## Ni<sub>5</sub>Co (space group C2/m), (001)-plane biaxial strain: -1%
PBEsol results
calculated VBM–CBM gap: 0.00 eV

## ZnInAsTe (space group R3m)
r2SCAN results
volume per atom: 28.6 Å³ per atom